Calculated properties

- N diffusion along the Σ3 (111)[1-10] symmetric tilt grain boundary in fcc Ir: RPBE (remark: the same calculation in r2SCAN missed its lab check) activation energy Q for diffusion parallel to [11̄0], incl. any defect formation 1.80 eV, activation energy Q for diffusion parallel to [112̄], incl. any defect formation 1.80 eV, activation energy difference relative to bulk diffusion, along the easiest direction -0.21 eV, minimum Qgb plus segregation energy, relative to lattice diffusion -0.28 eV
- N diffusion along the Σ11 (113)[1-10] symmetric tilt grain boundary in bcc Mo: RPBE (remark: the same calculation in r2SCAN missed its lab check) activation energy Q for diffusion parallel to [11̄0], incl. any defect formation 1.16 eV, activation energy Q for diffusion parallel to [332̄], incl. any defect formation 2.98 eV, activation energy difference relative to bulk diffusion, along the easiest direction 0.47 eV, minimum Qgb plus segregation energy, relative to lattice diffusion -1.79 eV